First-principles data

r2SCAN predicts that the (001) surface plane of intermetallic Sc$_3$RuGa$_2$ (space group P4/mmm) (outermost layer Sc, subsurface Ru) has a workfunction of 3.04 eV.
r2SCAN predicts that the (10-11) surface of Sr2LaMg9 (space group R-3m) (ending in half a plane of La over Mg) has a workfunction of 2.86 eV.
r2SCAN gives the (110) surface plane of intermetallic ZrCu$_4$Ag (space group F-43m) (outermost layer ZrCu$_2$Ag, subsurface 2 Cu) a workfunction of 3.89 eV.
r2SCAN predicts that the (100) surface plane of intermetallic Mg$_8$IrAu$_2$ (space group C2/m) (outermost layer MgAu, subsurface Mg) has a workfunction of 4.01 eV.
r2SCAN gives the (111) surface plane of intermetallic MgCu$_4$In (space group F-43m) (outermost layer 3 Cu, subsurface In) a workfunction of 4.43 eV.
r2SCAN predicts that the (100) surface plane of antiperovskite Fe$_3$PdN (outermost layer Fe$_2$N, subsurface FePd) has a workfunction of 4.15 eV.
r2SCAN gives the (101) surface plane of infinite-layer SrCuO$_2$ (space group P4/mmm) (outermost layer a half-occupied layer of O, subsurface SrCuO) a workfunction of 4.58 eV.
r2SCAN predicts that the (0001) surface plane of intermetallic Ca$_2$RhAl$_3$ (space group P6$_3$/mmc) (outermost layer a half-occupied layer of Rh, subsurface Ca) has a workfunction of 2.26 eV.